DFT results

GeGaSbSe (P3m1), free-standing 2D crystal, 2 layers by optB86b-vdW -> theoretical band gap 0.30 eV
YAg4Al8 (C2/m) by vdW-DF3-opt1 -> density of states within about 0.4 eV of the Fermi level 0.308 states/eV per atom